Simulation summary

transition-state theory on HSE06-D3(BJ)//r2SCAN+rVV10 run on amorphous SiO₂ with 4.1×10¹⁴ OH/cm², (tert-butyl)phosphine adsorbed, 1.45 nm² cell (remark: not checked against measurements; one patch of a glass that a learned potential made; the slab has a lower form) finished: activation energy of non-dissociative desorption at 250 °C (Arrhenius) = 0.86 eV, log10 of the rate coefficient for molecular desorption in s⁻¹ at 150 °C = 6.4, log10 of the rate coefficient for molecular desorption in s⁻¹ at 250 °C = 8.4, log10 of the rate coefficient for molecular desorption in s⁻¹ at 350 °C = 9.7, log10 of the rate coefficient for molecular desorption in s⁻¹ at 450 °C = 10.6
ωB97M-V//ωB97X-D3(BJ) run on ion-pair production in the gas phase (e + MgClI → MgCl⁺ + I⁻ + e) (remark: not checked against measurements) finished: thermochemical threshold Eth(0 K) = 8.08 eV
CCSD(T)//ωB97X-D3(BJ) run on gas-phase dissociative ionization e⁻ + SiMeF → SiF + CH3⁺ + 2 e⁻ (remark: not checked against measurements) finished: thermochemical threshold Eth(0 K) = 13.01 eV
a mean-field microkinetic model on r2SCAN+rVV10//rev-vdW-DF2 (worse than guessing on published processes) run on Ir(Me-amd)(CO)₂/(CH₃)₂NNH₂ process for thermal Ir ALD on Ir(111), doses: 10 Pa for 2 s then 100 Pa for 10 s, with 5 s purges, Me-amd: N,N'-dimethylacetamidinate (remark: this model missed its lab check; the model has no sink for the precursor's carbon, so any that stays limits growth; unlimited, CVD-like growth from an endless supply of gas, with solid C favoured) finished: net Ir loading per cycle at T = 200 °C = 0.22 atoms/nm², net Ir loading per cycle at T = 400 °C = 36 atoms/nm²
r2SCAN+rVV10 run on layered hexagonal (held flat) AlN with B on 16.7% of the cation sites, clamped to the wurtzite phase's (0001) plane at -3% biaxial strain, one quasi-random Al40B8N48 cell finished: volume per cation = 19.52 Å³, lattice constant ratio (c/a) = 1.797, mean in-plane stress (tensile positive) = -27.2 GPa
r2SCAN+rVV10 run on unsupported (111) nanosheet comprising 3 cationic layers of m-HfO₂ (P21/c), with 4 H2O taken up on each face per 49 Å² cell (remark: this method missed its lab check) finished: surface formation energy (mean of both faces, relative to the crystal and free H2O at 0 K) = -0.16 J m-2, average adsorption energy E_ads per H₂O molecule, referenced to the clean slab (negative if favourable) = -1.417 eV
ωB97M-V//r2SCAN+rVV10 run on MgCp2 adsorbed on bare amorphous InGaZnO4, coverage 0.86 per nm², intact (remark: not checked against measurements; partly dissociated, with a bond stretched by over 18%; one small patch, and a learned potential made the glass; at best metastable, as a reacted form is lower in r2SCAN+rVV10) finished: adsorption energy E_ads (negative = exothermic) = -2.70 eV
r2SCAN+rVV10 run on clean germanium (001) surface with a 2×1 reconstruction, reaction C2H4(g) → C2H4* (addition to dangling bonds; one C atom bonds to each site) at the two atoms of one dimer (bare Ge and bare Ge), 2.56 nm² cell (remark: this method missed its lab check on barriers) finished: activation energy from the adsorbed state = 0.31 eV, ETS − E(separated reactants) = -0.44 eV, reverse barrier = 0.99 eV
rev-vdW-DF2//r2SCAN+rVV10 run on bare ruthenium(0001), reaction Hf(OiPr)4 → C12H27HfO4* + H* (by C-H scission; Hf(OiPr)4 = tetraisopropoxohafnium) at a full inhibitor layer of aniline (bound by aniline → C6H6N* + ½ H2; 1.9 per nm²), 1.57 nm² cell (remark: not checked against measurements; an unconfirmed saddle) finished: energy of the transition state with respect to the separated reactants = -0.66 eV, activation barrier from the adsorbed state = 0.94 eV, shift of the transition-state energy by the inhibitor, inhibited less uninhibited surface, each at its best site = 1.39 eV
optB88-vdW//r2SCAN+rVV10 run on bare tungsten(110), reaction [C5H14NSi]* + HfCp2Cl2 → Cl* + [C5H14NSi]Hf(C5H5)2Cl* (HfCp2Cl2 = dichlorobis(cyclopentadienyl)hafnium) at a full inhibitor layer of (dimethylamino)trimethylsilane (bound by SiMe3(NMe2) → SiC5H14N* + ½ H2; 2.0 per nm²), 1.48 nm² cell (remark: not checked against measurements; the top may be a constrained point on the way into the layer) finished: energy of the transition state with respect to the separated reactants = 0.46 eV, activation barrier from the adsorbed state = 1.22 eV
ωB97X-D3(BJ) run on gas-phase ligand exchange Rh(Me-amd)(CO)2 + BH3 → RhH(CO)2 + BH2N(C(CH3)(NCH3))(CH3), Me-amd: N,N'-dimethylacetamidinate finished: entropy of reaction at 298 K and 1 bar = 47.5 J/(mol K), zero-point energy difference (products minus reactants) = 4.7 kJ mol⁻¹
r2SCAN+rVV10 run on SiH3(NMe2) adsorbed on Si(100)-(2×1), with one NH2 and one H on each dimer, and every NH2 on the same side of the row, coverage 0.85 per nm², intact finished: shortest nonbonded H···H distance between adsorbate and surface = 2.07 Å, largest change in d(Si–H) from the free to the adsorbed molecule = 0.018 Å, largest change in d(Si–N) from the free to the adsorbed molecule = -0.010 Å
DFT-r2SCAN run on F on O's site in amorphous In-Ga oxide (In:Ga = 3:1), at an O site originally bonded to In at 2.15 Å, In at 2.16 Å, In at 2.17 Å, In at 2.21 Å (remark: a learned potential made the glass; not checked against measurements; one site in one model; in a larger cell the conduction band may take its electrons) finished: transition level ε(+1/−1) measured down from the CBM = -0.87 eV
PBE0-D3(BJ)//ωB97X-D3(BJ) run on dissociative electron attachment to gas-phase B(SiCl₃)Cl₂ producing BCl₂⁻ and SiCl₃ (remark: not checked against measurements) finished: thermochemical threshold Eth(0 K) = 2.43 eV
DFT-r2SCAN run on amorphous indium-zinc oxide (1:3 In:Zn), O atom (bonded to 4 Zn; 3.48 Å from the defect) at interstitial H (charge +1; as a hydroxyl; nearest metals Zn at 2.4 Å, Zn at 2.4 Å, Zn at 2.5 Å, Zn at 2.9 Å and Zn at 2.9 Å) (remark: such values missed their lab check; a learned potential made the glass) finished: ¹⁷O quadrupole coupling C_Q (eQV_zz/h) = -1.11 MHz, EFG asymmetry parameter η = 0.48
r2SCAN-D4//ωB97X-D3(BJ) run on gas-phase ion-pair formation e⁻ + InMe2(OPh) → InMe2⁺ + OPh⁻ + e⁻ (remark: not checked against measurements) finished: thermochemical threshold Eth(0 K) = 6.45 eV